Calculated properties

r2SCAN gives monoclinic Cu2 Mg1 S1 Se3 Si1 (Cm, No. 8) a K/G of 2.52, a speed of longitudinal sound waves of 4.91 km/s, a v_t of 2.50 km/s, an average elastic wave velocity v_m of 2.80 km/s, a Debye temperature θ_D of 302 K and a minimum lattice thermal conductivity of 0.72 W m-1 K-1.

r2SCAN gives tetragonal Al3 Co1 Sc4 (P4/mmm, No. 123) (remark: metallic, and in good metals electrons carry most of the heat) a K/G of 1.72, a speed of longitudinal sound waves of 6.47 km/s, a v_t of 3.71 km/s, an average elastic wave velocity v_m of 4.12 km/s, a Debye temperature θ_D of 464 K and a minimum lattice thermal conductivity of 1.1 W m-1 K-1.